Calculated properties

Crystal & Space group & Method & Result \\
\hline
CoNi$_5$ & P4/mmm, no. 123 & r²SCAN & imaginary part of the interband dielectric function at 3 eV 11; imaginary part of the interband dielectric function at 5 eV 3.7 \\
Ti5Cu & P-62m & r²SCAN & imaginary part of the interband dielectric function at 0.5 eV 73; imaginary part of the interband dielectric function at 0.75 eV 61; imaginary part of the interband dielectric function at 1 eV 45; imaginary part of the interband dielectric function at 1.25 eV 40; imaginary part of the interband dielectric function at 1.5 eV 37; imaginary part of the interband dielectric function at 2 eV 28 \\
Ta5Cu4Si4 & I4/m & r²SCAN & imaginary part of the interband dielectric function at 0.5 eV 48; imaginary part of the interband dielectric function at 0.75 eV 42; imaginary part of the interband dielectric function at 1 eV 35; imaginary part of the interband dielectric function at 1.25 eV 31; imaginary part of the interband dielectric function at 1.5 eV 30; imaginary part of the interband dielectric function at 2 eV 20 \\
VWCr$_2$ & P4/mmm, no. 123 & r²SCAN & imaginary part of the interband dielectric function at 3 eV 26; imaginary part of the interband dielectric function at 5 eV 15 \\